[LDA] (110)-oriented Sc3BiTe2 surface (I4/mmm, #139), 5.8 Å thin film: work function = 4.04 eV
[r²SCAN+SOC] Ca5Pd4Ag (P4/mmm), (110) surface, 9.9 Å film: work function = 2.96 eV
[HISS+SOC] (110)-oriented MgHfZrZn surface (P4mm, #99), 8.7 Å thin film: work function = 3.76 eV
[r²SCAN+rVV10] (10-10)-oriented LaScCu4 surface (P6/mmm, #191), 11.0 Å thin film: work function = 4.13 eV